Task: estimate the LDA result for 1T-palladium diselenide ([1-100] axis strained uniaxially by -1%).
Answer: density of states within about 0.2 eV of the Fermi level 0.404 states/eV per atom, mean Fermi velocity 5.816 10⁵ m/s, energy relative to the unstrained cell 0.568 meV/atom and uniaxial stress, positive in tension -0.987 GPa

Q: What does RPA@PBEsol give for Ni2CoSn (F-43m) (remark: doubtful: it includes the strain energy of another functional's geometry)?
A: The formation energy is -0.04 eV/atom.

Q: What does HSE06 give for Zn3Cd2S3Se2 (R-3m, no. 166) (remark: doubtful: it includes the strain energy of another functional's geometry)?
A: The formation energy is -0.57 eV/atom.

Task: estimate the vdW-DF2 result for Hf5Pd intermetallic (Cmmm, no. 65).
Answer: volume 22.1 Å³/atom